Simulation summary

1. COOH adsorbed on Ru(10-15) with a precoverage of 5.9 C$_{2}$H$_{5}$ nm⁻², 1.35 nm² cell: RPBE//rev-vdW-DF2 (remark: the same calculation in rev-vdW-DF2 missed its lab check on clean surfaces; the layer rearranges into a higher form than its reference, and a lower one may exist; the layer has a lower arrangement that the search missed; the search may have missed a lower arrangement of the layer) ΔE$_{f}$ (vs. H$_{2}$O(g), CH$_{4}$(g), H$_{2}$(g)) 2.78 eV, ΔΔE_ads vs. clean surface (positive = weaker binding) 1.29 eV
2. amorphous In-Ga-Zn oxide (In:Ga:Zn = 1:3:6), O atom (bonded to 1 Ga and 2 Zn at 1.80 to 1.94 Å), defect-free, quenched sample 7: r²SCAN with semicore states (remark: such values missed their lab check; a learned potential made the glass) ¹⁷O quadrupolar coupling constant C_Q 5.05 MHz
3. hydroxylated (-111) surface of monoclinic ZrO$_{2}$ with 4.5 bridging OH groups per nm², C atom (in C5H9O2; bonded to 3 H and C; one of 3 alike) of reacted tBuCOOH (split into C5H9O2 (on Zr) and H (on O)), coverage 0.75 per nm²: PBEsol ΔSCF on r²SCAN+rVV10 geometries (remark: not checked against measurements; other products may be lower) core-level C 1s binding-energy shift (relative to C bonded to 3 H and C in gaseous tBuCOOH, a mean over 3 such atoms) -0.86 eV
4. SiH(NMe2)3 adsorbed on hydroxylated monoclinic HfO2(001), with 7.6 bridging OH per nm², coverage 0.95 per nm², intact: RPBE-D3//r²SCAN+rVV10 (remark: not checked against measurements) adsorption energy (negative if bound) -0.98 eV
5. Si, Au at a substitutional site complexed with Se at a substitutional site (Au$_\text{Si}$–Se$_\text{Si}$), charge +1, spin 1, about C3v symmetry, nucleus: Si with 4 Si at 2.35 to 2.36 Å, 5.92 Å from the atom with the most spin, mean of 6 alike: PBEsol on HSE06 geometries (remark: the ground state is unsure; the isotropic part lacks core polarization) isotropic ²⁹Si hyperfine parameter A$_{iso}$ -10.8 MHz, A$_{dip}$(²⁹Si) (A∥ = A$_{iso}$ + 2A_dip) -2.21 MHz
6. short-circuited Al(001)/PbTiO$_{3}$(001)/Al(001) capacitor with a tetragonal P4mm film, 16 cation planes thick, ending in TiO2 below and PbO above, fcc Al strained to fit the film, abrupt single-domain model, polarized toward the top interface, at the interface that the polarization points away from: r²SCAN+rVV10 (remark: not checked against measurements) interlayer spacing between the last cation layer of the film and the first electrode layer 2.29 angstrom, rumpling of the electrode's first atomic plane 0.00 angstrom, σ$_{Bader}$ (electrode half next to the interface) 7.43 e/nm², average net charge on the film's outermost oxygen atoms from Bader analysis -1.43 e, largest outward offset of the film's O from its terminal cation layer 0.46 angstrom
7. amorphous Ta2O5 with 4.7 OH per nm², N atom (in C4H14N2OZr; bonded to 2 C and Zr; accepting an H bond from O) of the adsorbed product of the step O-Zr(NMe2)3* + H2O → O-Zr(NMe2)2(OH)* + HNMe2 (earlier: Zr(NMe2)4 binds at O-H and loses NMe2 as HNMe2), coverage 0.79 per nm²: r²SCAN ΔSCF on r²SCAN+rVV10 geometries (remark: not checked against measurements; one small patch, and a learned potential made the glass; the surface is metastable, as it has a lower form; one NMe2 had taken a further hydrogen beforehand, which the equation doesn't show; the product may have lower forms) N 1s binding energy shift with respect to N bound to 2 C and one Zr in gas-phase TDMAZr 0.10 eV, nitrogen 1s binding-energy shift due to initial-state effects, relative to N bonded to 2 C and Zr in an isolated TDMAZr molecule 1.04 eV, final-state effect in the N 1s core-level binding energy shift with respect to N coordinated to 2 C and Zr in gas-phase TDMAZ -0.94 eV
8. hydrogenated a-Si containing 10 atomic percent hydrogen (represented by H$_{12}$Si$_{108}$), reaction Si-Si + H2S → Si-SH + H-Si of one molecule with one Si-Si bond, at one 2.29 Å bond picked as typical, with the attacked Si bonded to 1 H and 3 Si, and the leaving Si to 4 Si at angles of 103°, 113° and 123° to the bond: transition-state theory on r²SCAN+rVV10 (remark: not checked against measurements; a learned potential made the glass; some cells of the glass have a lower form; the attacked bond doesn't fully break; no tunnelling or back reaction) reaction rate per bond at 400 °C in equilibrium with a gas reservoir at 1 bar (log10 of the value in s⁻¹) -7.7, reaction rate per bond at 900 °C in equilibrium with a gas reservoir at 1 bar (log10 of the value in s⁻¹) -1.9
9. bare AlN(10-10), N atom (in C2H6N; bonded to 2 C, and to Al of the surface) of reacted Sn(NMe2)4 (split into C4H12N2Sn (on Al and N), C2H6N (on Al and N) and C2H6N (on Al)), coverage 0.59 per nm²: PBEsol ΔSCF on r²SCAN+rVV10 geometries (remark: its lab check passed, but had no case like this; other products may be lower) N 1s binding energy (referenced to the vacuum level of the adsorbate-free surface, calibrated to one measured line) 402.83 eV, N 1s binding energy shift relative to the substrate peak 1.47 eV
10. a-GaZnO (Ga:Zn = 1:5), O atom (neighbours Ga at 1.89 Å (which has 4 O), Zn at 1.89 Å (3 O), Zn at 2.01 Å (4 O), Zn at 2.06 Å (4 O)), defect-free, quenched sample 2, 1 eV broadening, energy scale calibrated to ZnO's measured peak: r²SCAN with half a core hole (remark: such values missed their lab check; a learned potential made the glass) oxygen K-edge photoabsorption onset (defined by σ reaching 0.25 Mb) 532.37 eV, O K-edge absorption centroid position in the 528–548 eV window 539.32 eV, O K-edge XAS peak position (1st of 3 peaks) 535.2 eV, photon energy of O K-edge absorption peak 2 of 3 538.0 eV, O K-edge photoabsorption peak location (no. 3 of 3) 543.0 eV
11. amorphous Ga-Zn oxide (Ga:Zn = 1:2), Zn atom (neighbours O at 1.99, 2.02 and 2.04 Å; H at 1.58 Å; nearest metal Zn at 2.80 Å; 1.58 Å from the defect) at interstitial H (charge -1; as H on metal; nearest metals Zn at 1.6 Å, Zn at 1.8 Å, Ga at 3.2 Å, Ga at 3.4 Å and Zn at 3.5 Å): r2SCAN meta-GGA (remark: such values missed their lab check; a learned potential made the glass; usually not the lowest form at this charge; includes a lasting rearrangement of the glass) ⁶⁷Zn C_Q 29.2 MHz, asymmetry parameter η of the electric field gradient tensor 0.66
12. TiAl3 (I4/mmm), dissolved Be, rich limits set by the pure elements or spontaneous vacancies, ignoring other compounds: RPBE on r²SCAN geometries (remark: the same calculation in r2SCAN missed its lab check; this route is in doubt) activation energy for Al-vacancy-mediated diffusion at equilibrium under Ti-rich conditions, referenced to the most stable site 2.78 eV, Q (V_Al mechanism, equilibrium, Al-rich, from the most stable site) 3.29 eV
13. hexafluoroacetylacetone (enol) adsorbed on fluorinated bixbyite In2O3(111), with 3.4 bridging F per nm², coverage 0.56 per nm², intact: r²SCAN+rVV10 (remark: at best metastable, as a reacted form is lower in r2SCAN+rVV10; a bond of the surface opens) deformation energy of the surface 1.44 eV, E$_{def}$(adsorbate) 2.48 eV, interaction energy of the deformed adsorbate and surface -5.49 eV, nonlocal dispersion contribution to the adsorption energy -0.63 eV
14. F atom transfer from adsorbed SiFI2 to the Si-terminated Mo5Si3(110) surface, leaving SiI2*: RPBE//rev-vdW-DF2 energy barrier for the surface reaction from the adsorbed initial state 0.26 eV
15. the gas-phase protolysis Hf(OH)2F2 + H2O → Hf(OH)3F + HF: ωB97M-V//ωB97X-D3(BJ) (remark: this method missed its lab check on transition metals' reaction enthalpies) enthalpy of reaction at 298 K 50.1 kJ/mol, reaction Gibbs free energy (T = 100 °C, p = 1 bar) 49.1 kJ/mol, reaction Gibbs free energy (T = 200 °C, p = 1 bar) 48.7 kJ/mol, reaction Gibbs free energy (T = 300 °C, p = 1 bar) 48.1 kJ/mol, reaction Gibbs free energy (T = 400 °C, p = 1 bar) 47.3 kJ/mol
16. WF$_{6}$_ad on the Si termination of tetragonal WSi$_{2}$(112) already bearing Cl adatoms at an areal density of 6.4 nm⁻², 1.24 nm² cell: rev-vdW-DF2 (remark: the surface itself rearranges; the layer has a lower arrangement that the search missed; may include a further rebuilding of the surface) longest intra-adsorbate W-F bond length 1.86 angstrom
17. 4H-CSi, Mg-on-Si substitution complexed with a Sc-on-Si substitution (Mg$_\text{Si}$–Sc$_\text{Si}$), 4H polytype, charge +1, spin 2, on the hexagonal site of Si and the quasi-cubic site of Si, about Cs symmetry, nucleus: C with 4 Si at 1.87 to 1.90 Å, 2.8 Å from the atom with the most spin, mean of 2 alike: HSE06 hybrid DFT (remark: the ground state is unsure) isotropic ¹³C hyperfine coupling constant 4.40 MHz, ¹³C anisotropic hyperfine parameter b (A∥ = a + 2b) 1.82 MHz, site spin magnetisation (Voronoi-cell integration) 0.068 electrons, PAW-sphere s spin population of the atom 0.004 electrons, local p-channel spin population (PAW-sphere projection) 0.040 electrons
18. reaction of Si(OH)$_{3}$-F with aqueous H$_{3}$O⁺ that breaks the Si-F bond by acid hydrolysis, 2 further explicit waters, etchant at 1 mol/L, associative path: r²SCAN-D4/SMD//B3LYP-D4 (remark: this method missed its lab check; the change with temperature is unreliable; probably too high, as the hydronium must stay beside the bond) decadic logarithm of the Eyring–Polanyi rate per bond in s⁻¹ at 80 °C with etchant at 1 mol dm⁻³ -0.7, decadic logarithm of the Eyring–Polanyi rate per bond in s⁻¹ at 160 °C with etchant at 1 mol dm⁻³ 0.3
19. anatase O$_{2}$Ti, vanadium-on-Ti substitution, charge +2, spin 1/2, about C1 symmetry, nucleus: Ti with 6 O at 1.84 to 2.07 Å, 2.07 Å from the atom with the most spin: HSE06 hybrid DFT (remark: hardly checked against measurements for such a metal; a lower, rearranged state exists) isotropic part of the ⁴⁷Ti hyperfine tensor 3.17 MHz, A$_{dip}$(⁴⁷Ti) (A∥ = A$_{iso}$ + 2A_dip) -0.19 MHz
20. amorphous In-Ga oxide (In:Ga = 1:5), O atom (neighbours Ga at 1.79 Å (which has 4 O), Ga at 1.84 Å (4 O), Ga at 1.95 Å (6 O); 3.03 Å from the defect) at an O vacancy holding one H (charge +1; as H on metal; the missing O was bonded to 4 Ga; nearest metals Ga at 1.9 Å, Ga at 2.1 Å, Ga at 2.5 Å, Ga at 2.7 Å and Ga at 3.0 Å): LAK on r²SCAN geometries (remark: such values missed their lab check; a learned potential made the glass; the structure isn't a minimum in HSE06; includes a lasting rearrangement of the glass) ¹⁷O quadrupolar coupling constant C_Q 5.08 MHz, asymmetry parameter η of the electric field gradient tensor 0.49
21. GaN, Sn-on-Ga substitution complexed with a Ga vacancy (Sn$_\text{Ga}$–V$_\text{Ga}$), charge 0, spin 1, about Cs symmetry, nucleus: Sn with 4 N at 1.98 to 2.11 Å, part of the defect, 4.62 Å from the atom with the most spin: r²SCAN on HSE06 geometries site spin magnetisation (Voronoi-cell integration) 0.001 electrons
22. beta-N$_{4}$Si$_{3}$, Rh interstitial defect (Rh$_\text{i}$), charge 0, spin 1/2, about C1 symmetry, nucleus: Si with 4 N at 1.73 to 1.75 Å, 2.72 Å from the atom with the most spin: DD-PBE0 on HSE06 geometries site spin magnetisation (Voronoi-cell integration) -0.003 electrons
23. an extra Be atom in amorphous Ni60Nb40, relaxed from the largest voids, mean over sites: RPBE on r²SCAN geometries (remark: the same calculation in r2SCAN missed its lab check; a learned potential made the glass; other atoms move most in some hops; single hops understate the barrier to diffusion) energy barrier of the most facile single hop 1.04 eV
24. alpha-Al2O3 (R-3c), C on Al's site next to Ga on Al's site, charge 0, spin 1/2, about C1 symmetry, nucleus: O with 4 Al at 1.84 to 1.97 Å, 2.56 Å from the atom with the most spin: HSE06 hybrid DFT (remark: this charge is never the stable one) local p-channel spin population (PAW-sphere projection) 0.011 electrons
25. a-GaZnO (Ga:Zn = 1:1), Ga atom (bonded to 4 O at 1.79 to 1.88 Å), defect-free, quenched sample 4: LAK on r²SCAN geometries (remark: such values missed their lab check; a learned potential made the glass) C_Q(⁷¹Ga) 14.9 MHz
26. GaAlSb2 (P-4m2), Y on Al's site, an ordered alloy, with the pure elements as reservoirs: rev-vdW-DF2 with HSE06 band edges (remark: not checked against measurements) ΔH$_{f}$ (E$_{F}$ = E$_{VBM}$ + E$_{g}$/2) 0.28 eV, favored charge state for the Fermi level at the gap center 0.00 e
27. HF attack on a SiF$_{3}$-OSi(OH)$_{3}$ cluster representing SiO$_{2}$ with Si–O bond rupture in aqueous medium, 1 further explicit water, etchant at 1 mol/L, associative path: ωB97M-V/C-PCM//B3LYP-D4 (remark: this method missed its lab check; a structure keeps a stray imaginary mode) Gibbs energy ΔG of the 2nd intermediate (addition complex) relative to the infinitely separated reactants at 25 °C 30.3 kJ/mol
28. gas-phase dissociative ionization e⁻ + Co(CO)2(NO)(NMe3) → Co(CO)2(NO)⁺ + NMe3 + 2 e⁻: B2GP-PLYP-D3(BJ)//ωB97X-D3(BJ) (remark: not checked against measurements) thermochemical threshold at 0 K 8.55 eV
29. cubic SrTiO3 (Pm-3m), Pd on Sr's site: r2SCAN meta-GGA shortest Pd–O bond length, q = +2 1.91 angstrom, Pd dopant offset from the lattice site at q = +2 1.00 angstrom, shortest Pd–O bond length, q = +1 2.07 angstrom, Pd dopant offset from the lattice site at q = +1 0.93 angstrom, shortest Pd–O bond length, q = 0 2.03 angstrom, Pd dopant offset from the lattice site at q = 0 1.43 angstrom
30. bare W(100), one impact of a neutral 25 eV He atom, incident along the normal, on a line that passes 1.45 Å from W at the top and 1.70 Å from W at the top, slab at 0 K, at the moment of the greatest force on the projectile: r2SCAN meta-GGA (remark: not checked against measurements; one trajectory, not a mean) potential energy relative to the slab at rest and the projectile at infinity 19.35 eV
31. solid Fe(C5H4SiMe3)2 (C5H4SiMe3 has SMILES C[Si](C)(C)c1cc[cH-]c1), molecular crystal, space group P21/c, 2 formula units per primitive cell: r²SCAN-D4//rev-vdW-DF2 (remark: the same calculation in rev-vdW-DF2 missed its lab check on differences between like compounds; melting and decomposition are ignored; this method overstates metal-organics' vapor pressures, on average over tenfold) log10 of the vapor pressure in Pa at 25 °C 0.8, log10 of the vapor pressure in Pa at 50 °C 2.1, log10 of the vapor pressure in Pa at 100 °C 4.2, log10 of the vapor pressure in Pa at 150 °C 5.8, T$_{sub}$(P$_{vap}$ = 1 Torr) 323 K
32. the aqueous cleavage of the W-O bond of WO2(OH)-OWO2OH (a cluster model of WO3) by H3PO4, 3 further explicit waters, etchant at 1 mol/L, a path on which the metal first binds the new group: PBE0-D3(BJ)/SMD//B3LYP-D4 (remark: this method missed its lab check; the change with temperature is unreliable; the metal has fewer neighbors than in many solids, so may react far more easily than its film; the metal may hold too few waters; ωB97M-V's barriers on metals are below measured ones; forms with a further bridge, which can be much lower, were left out) decadic logarithm of the Eyring–Polanyi rate per bond in s⁻¹ at 80 °C with etchant at 1 mol dm⁻³ 5.9, decadic logarithm of the Eyring–Polanyi rate per bond in s⁻¹ at 160 °C with etchant at 1 mol dm⁻³ 7.0